Calculated properties

hydroxylated rutile SnO2(110), with 4.7 terminal OH and 4.7 bridging OH per nm², reaction O-H* + Hf(NMe2)4 → O-Hf(NMe2)3* + HNMe2 (first ligand exchange), 1.29 nm² cell by RPBE//r2SCAN+rVV10 (remark: not checked against measurements; charge probably enters the slab's conduction band, so it's sensitive to the k-mesh and method; sensitive to the slab's thickness) → E(separated products) − E(separated reactants) -0.23 eV, energy of desorption of the gaseous product -0.27 eV
Si$_{32}$P$_4$O$_{74}$ supercell representing PSG with Si/P = 8, reaction P=O + H2 → P(H)-OH of one molecule with one P=O bond, at one 1.45 Å bond picked as typical, with the attacked P bonded to O at 1.45, O at 1.57, O at 1.57 and O at 1.58 Å, and the double bond's O to 1 P by rev-vdW-DF2 on r2SCAN+rVV10 geometries (remark: the same calculation in r2SCAN+rVV10 missed its lab check on reaction energies; the glass is a bond-switching model) → reaction energy relative to the gas-phase molecule and the pristine glass (negative = exothermic) 0.76 eV
Al(C$_2$H$_5$)I$_2$* → Al(C$_2$H$_5$)I* + I* over the clean Al-terminated D023-ZrAl$_3$(110) surface by r2SCAN+rVV10//rev-vdW-DF2 (remark: this method puts whole depositions too far uphill) → reaction energy at infinite separation of the adsorbed species -0.26 eV
the reaction CH3CH2I* → C2H5* + I* on Rh(111) precovered with 1.9 (Cp) per nm², 1.57 nm² cell by optB88-vdW//rev-vdW-DF2 (remark: not checked against measurements) → reaction energy at infinite separation of the adsorbed species -1.35 eV
the reaction CHCCHC* → CCHCC* + H* on Si-terminated HfSi(210) (axes b < c < a) by optB88-vdW//rev-vdW-DF2 (remark: not checked against measurements) → reaction energy at infinite separation of the adsorbed species 0.57 eV
the reaction SiH3CH3* → CH3* + SiH3* on Si-terminated tetragonal WSi2(112) precovered with 4.8 CH3 per nm², 1.24 nm² cell by r2SCAN+rVV10//rev-vdW-DF2 (remark: not checked against measurements) → reaction energy at infinite separation of the adsorbed species 0.78 eV
HCOOH(ad) → HCOO(ad) + H(ad) on EtCp/Ru(10-15) (EtCp precoverage 1.8 × 10¹⁴ cm⁻²), 1.69 nm² cell by rev-vdW-DF2 (remark: not checked against measurements; an adsorbed state may be short-lived) → reaction energy at infinite separation of the adsorbed species -1.41 eV
*SiH$_3$SiH decomposition to *SiH$_3$ + *SiH over the Si-terminated (021) facet of ZrSi$_2$ (lattice constants c < a < b) by RPBE//rev-vdW-DF2 (remark: not checked against measurements; a bond is so stretched that an adsorbate may be little more than its pieces) → reaction energy at infinite separation of the adsorbed species -0.78 eV